Computed values

Sn2Hf4N3 (P-6m2)
functional: r2SCAN
total magnetic moment per atom: 0.00 μ_B/atom

Be2SeS (R3m)
functional: HSE06
Nv*K* for holes (HSE06): 1.2
minimum effective mass of holes over all directions at the HSE06 level: 0.35 mₑ
largest eigenvalue of the HSE06 hole effective mass tensor: 1.81 mₑ
minimum vertical separation between the two highest valence bands near the VBM (HSE06): 0.18 eV
assured valence-band Fermi surface complexity factor Nv*K* from HSE06: 1.2
assured hole DOS mass mdh calculated with the HSE06 hybrid functional: 0.54 mₑ

(3-11) InZn3LiS5 surface (P1)
functional: r2SCAN
γ_surf: 0.59 J m-2

(10-10) InZnZr surface (P63/mmc)
functional: r2SCAN
electron work function: 4.49 eV

AlSr2Si2O6N (P-421m)
functional: r2SCAN
total magnetic moment per atom: 0.00 μ_B/atom

InAlTe2 (P63mc), (10-17) surface
functional: r2SCAN
remark: perhaps lowered by a distortion
γ_surf: 0.44 J m-2

AgCl (F-43m), (100) surface
functional: r²SCAN+rVV10
ionization potential (IP): 6.37 eV
lab value: AgCl (Fm-3m): ionisation energy 6 eV (photoemission threshold)

K2ZrP2O8 (P-3)
functional: r²SCAN+rVV10
volume: 15.8 Å^3/atom

Bi2Rh2Ba (P21/m)
functional: r²SCAN+rVV10
theoretical density: 10.23 g/cm³
decomposition energy (negative if stable): 16 meV atom⁻¹
atomisation energy per atom: 4.32 eV per atom
density of states at the Fermi level: 0.55 per eV per atom

(CH4)2(S6) (P-3)
functional: r²SCAN+rVV10
bulk modulus K: 8 GPa

Sr2Ca2Be3SO4F12 (P-4m2)
functional: r²SCAN+rVV10
total magnetic moment per atom: 0.00 μ_B/atom

CdZn2BeS4 (I-42m)
functional: r²SCAN+rVV10
volume: 19.1 Å^3/atom

CoMnB2 (Amm2)
functional: r2SCAN
enthalpy of formation: -0.31 eV per atom

Ni2Y2Si2I (I4/mmm)
functional: r²SCAN+rVV10
enthalpy of formation: -0.84 eV per atom

SnInNaO4 (Pmc21)
functional: r2SCAN
total magnetic moment per atom: 0.00 μ_B/atom

Ni3In (P63/mmc)
functional: r²SCAN+rVV10
volume: 12.5 Å^3/atom

(331) NiMgCa4 surface (F-43m), no spin
functional: r2SCAN
γ_surf: 0.64 J m-2

Zr8Hf7BiO32 (P-42m)
functional: r2SCAN
theoretical density: 8.22 g/cm³
decomposition energy (negative if stable): 51 meV atom⁻¹
atomisation energy per atom: 7.37 eV per atom

Nd2Ir2O7 (Cmc21)
functional: r2SCAN
remark: 4f moments left out; the magnetic order is undecided
total magnetic moment per atom: 0.15 μ_B/atom

Cs3Y2I9 (P-3m1)
functional: r2SCAN
enthalpy of formation: -1.72 eV per atom

La2GeTe (R-3m)
functional: HSE06
theoretical electronic band gap: 0.00 eV

Nb2BiO6 (C2/c)
functional: r2SCAN
volume: 13.0 Å^3/atom

CuLaTeSe (P21/c)
functional: r²SCAN+rVV10
total magnetic moment per atom: 0.00 μ_B/atom

Al2Cr3C (P4132)
functional: HSE06
enthalpy of formation: 0.01 eV per atom

SrCs2I4 (Pbam)
functional: r2SCAN
theoretical electronic band gap: 4.30 eV

La8Mo8O35 (P-1)
functional: r²SCAN+U
total magnetic moment per atom: 0.00 μ_B/atom

SrO3 (Aea2), Rb on Sr's site
functional: the study of a defect (r²SCAN, against HSE06's band edges, with one trapped carrier's self-interaction removed)
defect formation enthalpy at mid-gap EF under the growth conditions most favourable to the defect: -0.17 eV

Ti2Hf5N8 (Immm), compare: mixture
functional: PBEsol
electronic band gap from the PBE functional revised for solids (PBEsol): 0.00 eV

(001) W5Na4S20 surface (P1)
functional: r²SCAN+rVV10
γ_surf: 0.10 J m-2

(100) RuN6C2 surface (Fmm2)
functional: r2SCAN
ionization potential (IP): 5.42 eV

Zn4PS2I (I-4)
functional: HSE06
theoretical Eg^dir: 2.70 eV
bandgap calculated with spin–orbit coupling (SOC): 2.64 eV
theoretical density: 4.43 g/cm³
decomposition energy (negative if stable): 38 meV atom⁻¹

(100) SnGaNi surface (P4/nmm), no spin
functional: r2SCAN
electron work function: 4.58 eV